Computed values

compound & space group & system & functional & remark & result \\
\hline
Ti$_{4}$N$_{2}$AsSb & P$\bar{6}$m2, #187 & Ge substitutional on As (Ge$_\text{As}$), 1 out of 4 & LAK & doubtful: it includes the strain energy of another functional's geometry & ΔE$_{sub}$ 0.85 eV \\
CrIrAl$_{2}$ & Fm$\bar{3}$m, #225 & neutral antisite Cr on the Ir sublattice (Cr$_\text{Ir}$), 32-site supercell, all Δμ = 0 relative to the elemental phases & r²SCAN & - & ΔE$_{f}$ 2.24 eV \\
Mn$_{3}$Co$_{7}$Pt$_{2}$ & Pm, #6 & Ni substitutional on Co (Ni$_\text{Co}$) (site 2 of 4), 1 out of 14 & HSE06 & doubtful: the cell isn't fully relaxed & DOS near E$_{F}$ (about ±0.4 eV) 0.250 states/eV per atom; spin polarization near E$_{F}$ -19.94 %; net spin magnetisation per cell 52.75 μB; highest spin magnetic moment among all atomic sites 4.163 μB \\
Cu$_{2}$HfSe$_{3}$ & P2$_{1}$/m, #11 & - & rev-vdW-DF2 & - & mean atomic volume 21.4 Å3/atom \\